compound, theory, remark, thermodynamic threshold energy at 0 K [eV]
gas-phase dissociative ionization e⁻ + Mg(NHMe)(NEtMe) → Mg(NEtMe)⁺ (rearranged) + NHMe + 2 e⁻, PBE0-D3(BJ)//ωB97X-D3(BJ), not checked against measurements, 9.66
gas-phase dissociative electron attachment e⁻ + YCl3(PMe3) → YCl2(PMe3)⁻ (as loosely held pieces) + Cl, PBE0-D3(BJ)//ωB97X-D3(BJ), not checked against measurements; a ground state's spin is unsure, 5.18
the gas-phase ion-pair formation e⁻ + NbCl5(NMe3) → NbCl5⁻ + NMe3⁺ + e⁻, r²SCAN-D4//ωB97X-D3(BJ), not checked against measurements, 5.37
gas-phase ion-pair formation e⁻ + Mg(NHMe)(NEtMe) → Mg(NHMe)⁻ + NEtMe⁺ (rearranged) + e⁻, B2GP-PLYP-D3(BJ)//ωB97X-D3(BJ), not checked against measurements, 7.13